Simulation summary

V3GaN in Cmcm | DFT-r2SCAN | PDOS(E_F) of vanadium 3d orbitals per eV per atom of V 0.75 | PDOS(E_F) of gallium 4s orbitals per eV per atom of Ga 0.010 | PDOS(E_F) of gallium 4p orbitals per eV per atom of Ga 0.096 | PDOS(E_F) of nitrogen 2p orbitals per eV per atom of N 0.048
monoclinic NiPdAu2Bi6 in #14 | r2SCAN+rVV10 | PDOS(E_F) of nickel 3d orbitals per eV per atom of Ni 0.43 | PDOS(E_F) of palladium 4d orbitals per eV per atom of Pd 0.24 | PDOS(E_F) of gold 5d orbitals per eV per atom of Au 0.11 | PDOS(E_F) of bismuth 6s orbitals per eV per atom of Bi 0.044 | PDOS(E_F) of bismuth 6p orbitals per eV per atom of Bi 0.51
orthorhombic CaIrGa in #62 | DFT-r2SCAN | PDOS(E_F) of calcium 3d orbitals per eV per atom of Ca 0.23 | PDOS(E_F) of iridium 5d orbitals per eV per atom of Ir 0.43 | PDOS(E_F) of gallium 4s orbitals per eV per atom of Ga 0.063 | PDOS(E_F) of gallium 4p orbitals per eV per atom of Ga 0.41
orthorhombic Mg2ZnSi in #38 | DFT-r2SCAN | PDOS(E_F) of zinc 3d orbitals per eV per atom of Zn 0.007 | PDOS(E_F) of silicon 3p orbitals per eV per atom of Si 0.45
Mg2RhIrO8 in Cmmm | DFT-r2SCAN | PDOS(E_F) of rhodium 4d orbitals per eV per atom of Rh 0.13 | PDOS(E_F) of iridium 5d orbitals per eV per atom of Ir 0.15 | PDOS(E_F) of oxygen 2p orbitals per eV per atom of O 0.059
tetragonal Ti2MnRh2CuAl2 in #115 | DFT-r2SCAN | PDOS(E_F) of titanium 3d orbitals per eV per atom of Ti 0.37 | PDOS(E_F) of manganese 3d orbitals per eV per atom of Mn 0.41 | PDOS(E_F) of rhodium 4d orbitals per eV per atom of Rh 0.25 | PDOS(E_F) of copper 3d orbitals per eV per atom of Cu 0.14 | PDOS(E_F) of aluminum 3p orbitals per eV per atom of Al 0.19
V4GaAlN2 in P-6m2 | DFT-r2SCAN | PDOS(E_F) of vanadium 3d orbitals per eV per atom of V 1.01 | PDOS(E_F) of gallium 4s orbitals per eV per atom of Ga 0.012 | PDOS(E_F) of gallium 4p orbitals per eV per atom of Ga 0.10 | PDOS(E_F) of aluminum 3p orbitals per eV per atom of Al 0.073 | PDOS(E_F) of nitrogen 2p orbitals per eV per atom of N 0.086
hexagonal ScFe6Ge6 in #191 | DFT-r2SCAN | PDOS(E_F) of scandium 3d orbitals per eV per atom of Sc 0.91 | PDOS(E_F) of iron 3d orbitals per eV per atom of Fe 0.51 | PDOS(E_F) of germanium 4s orbitals per eV per atom of Ge 0.036 | PDOS(E_F) of germanium 4p orbitals per eV per atom of Ge 0.16